Calculated properties

- Sr2CdO3 (Immm): MACE-MPA-0 (machine-learned potential) compression modulus 79 GPa
- Fe4Pt4AlGa (P2/m): MACE-MPA-0 (machine-learned potential) compression modulus 182 GPa
- Ti4MoWAl6 (C2/m): HISS compression modulus 146 GPa
- YLa3GePTe2 (Pm): PET-OMat-S (machine-learned potential) compression modulus 59 GPa